- PdNiGe₂ (Pmn2₁, #31): PET-OMat-S (machine-learned potential) average volume per atom 15.2 Å^3/atom
- Cd₅MgS₅Se(101̄0) surface (P31m, #157), 6.2 Å film: DFT-r2SCAN valence band maximum below the vacuum level 6.31 eV
- RhMnS₄(010) surface (P2₁/c, #14), 5.5 Å film: DFT-PBEsol E_vac − EF 4.84 eV
- fluorite-type cobalt disilicide: DFT-PBEsol DOS near EF (about ±0.2 eV) 0.350 states/eV per atom, avg. Fermi velocity vF 7.402 10⁵ m/s
- Ge₇C (P3m1, #156): DFT-PBEsol a 3.822 Å, c-axis lattice parameter 12.72 Å, mass density 5.371 g cm⁻³, average nearest-neighbor distance ⟨dNN⟩ 2.284 Å, min. internuclear distance 2.016 Å
- gray As (R-3m), neutral H interstitial, 32-atom cell, from the pure elements: PBE+D3(BJ) (remark: doubtful: it includes the strain energy of another functional's geometry) E_f 0.89 eV
- SnSi₄ (Cm, #8), neutral interstitial O atom, 30-atom cell: DFT-PBE greatest distance moved by any host atom 0.407 Å
- Ni₃IrSi₄ (Pm, #6), Al substitutional on Si (site 2 of 4), 25% Al: DFT-PBEsol DOS near EF (about ±0.4 eV) 0.279 states/eV per atom
- Sb₄SeTe₅ (C2/m, #12), isolated sheet, 1 layer: PBE+D3(BJ) valence band maximum below the vacuum level 4.86 eV
- rock-salt silver chloride(001) surface (Fm3̄m, #225), 10.9 Å film: DFT-PBEsol electron affinity 4.51 eV; vs experiment: AgCl (Fm-3m): electron affinity = 3 eV
- CoNiSi₄(100) surface (Pmmn, #59), 7.5 Å film: DFT-PBEsol average nearest-neighbor distance ⟨dNN⟩ 2.298 Å, geometric slab thickness excluding atomic radii 5.769 Å, min. internuclear distance 2.274 Å
- BaAgNiP₂(100) surface (I4̄m2, #119), 8.2 Å film: DFT (LDA) DOS near EF (about ±0.2 eV) 0.613 states/eV per atom